r2SCAN+rVV10 predicts that the Pd/o-Hf0.5Zr0.5O2/Pd stack in short circuit ((001)-oriented Pca2_1 film, (111)-oriented metal) (8 cation planes thick, ordered alloy, fcc Pd strained to fit the film, abrupt single-domain model, polarization counted from cubic fluorite, at the interface that the polarization points away from) (remark: not checked against measurements; the electrode is strained by up to 5.4%) has an areal density of Zr(film)–Pd(electrode) contacts of 11.4 per nm², a minimum d(Zr–Pd) across the interface (film Zr, electrode Pd) of 3.00 Å and an avg. contact length, film Zr to electrode Pd of 3.36 Å.